Simulation summary

[DFT-PBEsol] LaSr (space group Cmmm, orthorhombic), on the lattice of SrEu: average nearest-neighbor distance = 3.876 Å, average La-site bond length (8 nearest neighbors) = 3.880 Å
[DFT (LDA)] Bi2PbMg (space group P4/mmm, tetragonal): formation enthalpy = -0.04 eV per atom
[PBE+U] RhCrTlO4 (space group C2/c, monoclinic): formation enthalpy = -1.45 eV per atom
[MACE-MPA-0 (machine-learned potential)] Nb2PbSrO6 (space group P4/mmm, tetragonal): arithmetic mean of the Voigt and Reuss shear moduli = 57.11 GPa, Hill-averaged Young's modulus = 154.3 GPa, second-order elastic constant C11 = 306.1 GPa, second-order elastic constant C12 = 109.0 GPa, second-order elastic constant C13 = 110.4 GPa, second-order elastic constant C33 = 280.5 GPa
[DFT-PBE] Ni3Pt2Fe3 (space group Pmmm, orthorhombic), -1% biaxial strain in the (010) plane: density of states within about 0.2 eV of the Fermi energy = 0.651 states/eV per atom, spin polarisation near the Fermi level = -43.80 %, largest on-site spin moment = 2.921 Bohr magnetons
[PET-OMat-S (machine-learned potential)] ordered Cd0.25Zn0.75S (space group P3m1, trigonal), -1.2% uniaxial strain along [1-100]: E_strain = 0.719 meV per atom, uniaxial stress σ (positive in tension) = -0.895 GPa
[PET-OMAD-S+D3(BJ) (machine-learned potential)] ZnCd2Te3 (space group I-4m2, tetragonal), -1% uniaxial strain along [001]: volume = 30.8 Å^3/atom
[DFT-PBEsol] MoCr2 (space group Fd-3m): density of states within about 0.2 eV of the Fermi energy = 1.557 states/eV per atom
[DFT (r2SCAN)] Al5CuTa2 (space group P4/mmm, tetragonal) (remark: doubtful: it includes the strain energy of another functional's geometry): formation enthalpy = -0.23 eV per atom
[DFT-PBEsol] NbSTe (space group R3m, rhombohedral): density of states within about 0.2 eV of the Fermi energy = 1.065 states/eV per atom, Fermi velocity averaged over the Fermi surface = 2.013 10⁵ m/s
[vdW-DF-C09] Fe2Ca2OS2F2 (space group I4/mmm, tetragonal), on the lattice of Sr2Fe2OS2F2: calculated band gap = 0.00 eV
[DFT (r2SCAN)] WSeTe, isolated sheet: valence band maximum below the vacuum level = 4.98 eV
[DFT-PBE] FeIrMn6N2 (space group Fm-3m, cubic): magnetic moment per atom = 0.51 μB per atom
[DFT-PBEsol] V2Ti2HfN5 (space group Immm, orthorhombic): volume = 9.5 Å^3/atom
[PET-OMat-S (machine-learned potential)] Ce2HfO6 (space group Immm), +1% uniaxial strain along [100]: E_strain = 0.626 meV per atom, uniaxial stress σ (positive in tension) = 1.609 GPa
[HSE06@PBE] PbMgO2 (space group P4/nmm, tetragonal), +1.6% uniaxial strain along [001], other dimensions held: calculated band gap = 2.86 eV
[DFT-PBEsol] TeI (tellurium monoiodide), isolated sheet, +1.5% biaxial strain in its plane: valence band maximum below the vacuum level = 5.44 eV
[DFT-PBEsol] Al2Ga2CdMgO8 (space group Imm2, orthorhombic): electron effective mass = 0.28 m_e
[DFT-PBEsol] LaYSc2O6 (space group R32) (remark: doubtful: it includes the strain energy of another functional's geometry): formation enthalpy = -3.55 eV per atom
[PW91] Pt2NiCu9 (space group P4/mmm), -3% biaxial strain in the (110) plane: volume = 12.1 Å^3/atom
[GFN1-xTB (tight binding)] AlGa5P6 (space group P3m1, trigonal), -0.5% uniaxial strain along [1-100]: E_strain = 0.179 meV per atom, uniaxial stress σ (positive in tension) = -0.521 GPa
[DFT-PBE] NiFeW4P6 (space group C2/m, monoclinic): cell length a = 12.56 Å, b = 3.275 Å, length of lattice vector c = 8.433 Å, β angle of the conventional unit cell = 103.3 °
[DFT (LDA)] Rb2NaAgTi2O6 (space group C2), +4.5% shear strain between [001] and [010]: calculated direct gap Eg,dir = 2.205 eV
[PBE+D2] ZrCdCSe (space group P3m1, trigonal), -1% uniaxial strain along [0001]: volume = 22.0 Å^3/atom